- Ca$_3$Sn (P6$_3$/m), neutral Ca self-interstitial, 24-atom supercell, Ca-rich conditions: PET-MAD-S 1.6 (machine-learned potential) defect formation energy 2.9 eV
- AuIrRhZn$_3$Zr$_3$ (P3), neutral Zn vacancy, 27-atom host supercell, chemical potentials taken from the elemental phases: AM05 (remark: doubtful: it includes the strain energy of another functional's geometry) defect formation energy 1.9 eV
- Cu$_4$Pd$_4$Pt (I4/mmm), neutral Cu vacancy, 27-atom host supercell, chemical potentials taken from the elemental phases: HSE06 (remark: doubtful: it includes the strain energy of another functional's geometry) defect formation energy 1.6 eV
- CdI$_4$Zn (P$\bar{4}$m2), neutral Zn vacancy, 24-atom host supercell, chemical potentials taken from the elemental phases: MACE-MPA-0 (machine-learned potential) (remark: doubtful: it includes the strain energy of another functional's geometry) defect formation energy 2.8 eV
- AuSiY (P6$_3$mc), neutral Y vacancy, 24-atom host supercell, chemical potentials taken from the elemental phases: optB88-vdW (remark: doubtful: it includes the strain energy of another functional's geometry) defect formation energy 4.0 eV
- Al$_3$Co$_2$Ti$_3$ (P$\bar{6}$2m), neutral Ti-on-Co antisite defect, 24-atom host supercell, chemical potentials taken from the elemental phases: vdW-DF2 (remark: doubtful: it includes the strain energy of another functional's geometry) defect formation energy 2.7 eV
- Mg$_2$STe (I$\bar{4}$2d), neutral Mg vacancy, 32-atom host supercell, chemical potentials taken from the elemental phases: r2SCAN defect formation energy 4.3 eV
- Al5PSb4 (Imm2), neutral Sb-on-P antisite, 70-atom cell, from the pure elements: LAK (remark: doubtful: it includes the strain energy of another functional's geometry) defect formation energy 1.0 eV
- HfNi$_9$Si$_2$ (P4/mmm), neutral Hf vacancy, 48-atom host supercell, chemical potentials taken from the elemental phases: optB88-vdW (remark: doubtful: it includes the strain energy of another functional's geometry) defect formation energy 3.7 eV
- Cu$_2$MgSr (P6$_3$/mmc), neutral C at an interstitial site, 32-atom host supercell, chemical potentials taken from the elemental phases: r2SCAN defect formation energy 1.6 eV
- IrOSc$_3$ (Cmcm), neutral O vacancy, 30-atom host supercell, chemical potentials taken from the elemental phases: PBEsol defect formation energy 6.3 eV
- CdSTe$_2$Zn$_2$ (C222), neutral Cd-on-Zn antisite defect, 24-atom host supercell, chemical potentials taken from the elemental phases: r2SCAN+D3(BJ)-ATM defect formation energy -0.1 eV
- Bi$_3$In$_4$ (R$\bar{3}$), neutral C at an interstitial site, 28-atom supercell, In-rich conditions: r2SCAN+SOC (remark: doubtful: it includes the strain energy of another functional's geometry) defect formation energy 2.9 eV
- Bi$_5$Ca$_2$In (I4/mmm), neutral Ca-on-In antisite defect, 32-atom host supercell, chemical potentials taken from the elemental phases: AM05 (remark: doubtful: it includes the strain energy of another functional's geometry) defect formation energy -1.1 eV
- AlAs$_4$GaIn$_2$ (P3m1), neutral In-on-Ga antisite defect, 32-atom host supercell, chemical potentials taken from the elemental phases: LDA (remark: doubtful: it includes the strain energy of another functional's geometry) defect formation energy 0.1 eV
- Mo$_3$S$_5$Se$_3$Sn (P3m1), neutral Sn-on-S antisite defect (site 1 of 5), 36-atom host supercell, chemical potentials taken from the elemental phases: r2SCAN+rVV10 defect formation energy 3.1 eV